Calculated properties

1. FrGa3 (I-4m2): DFT (r2SCAN) modulus of rigidity 29.1 GPa, modulus of elasticity in tension 68.0 GPa, ν 0.17, density 6.64 g/cm^3, bulk modulus B 34.1 GPa, A^U 0.35
2. Ni2FeAsO6 (R3): r2SCAN+U modulus of rigidity 98.6 GPa, modulus of elasticity in tension 255 GPa, ν 0.29, density 5.88 g/cm^3, bulk modulus B 206 GPa, A^U 0.07
3. Y6NiSb2 (P-62m): r2SCAN+rVV10 modulus of rigidity 39.8 GPa, modulus of elasticity in tension 99.5 GPa, ν 0.25, density 5.76 g/cm^3, bulk modulus B 65.9 GPa, A^U 0.15
4. P2Se (P21/m): r2SCAN+rVV10 modulus of rigidity 28.1 GPa, modulus of elasticity in tension 65.2 GPa, ν 0.16, density 3.67 g/cm^3, bulk modulus B 24.9 GPa, A^U 2.7
5. Cs3PaPu3Se8 (R-3m): r2SCAN+rVV10 modulus of rigidity 17.8 GPa, modulus of elasticity in tension 45.0 GPa, ν 0.26, density 6.21 g/cm^3, bulk modulus B 31.4 GPa, A^U 0.70
6. Ag2CuSbTe4 (I-42m): r2SCAN+rVV10 modulus of rigidity 12.1 GPa, modulus of elasticity in tension 33.6 GPa, ν 0.39, density 6.16 g/cm^3, bulk modulus B 49.3 GPa, A^U 0.77
7. Cu2ZrTeSeS (C2/m): DFT (r2SCAN) modulus of rigidity 20.3 GPa, modulus of elasticity in tension 52.2 GPa, ν 0.29, density 5.45 g/cm^3, bulk modulus B 37.0 GPa, A^U 0.83
8. Sc7Zr2 (Cmcm): DFT (r2SCAN) modulus of rigidity 36.6 GPa, modulus of elasticity in tension 92.3 GPa, ν 0.26, density 3.76 g/cm^3, bulk modulus B 64.1 GPa, A^U 0.01